Simulation summary

With N12-SX, we obtain for AgMnNaTe2 in Cm, no. 8 a magnetic moment of 0.0 μB per atom. Calculations on CoNi2Cu3Al6 in Pm (+4.5% biaxial strain in the (001) plane) with BLYP yield a magnetic moment of 0.0 μB per atom. Calculations on BaMnO8Sb2 in C2/m, no. 12 (spin-parallel state) with GAM yield a magnetic moment of 0.2 μB per atom. With WC, we obtain for Cr3Cu2S8Ta in R-3m, no. 166 (remark: not the ground state) a magnetic moment of 0.6 μB per atom.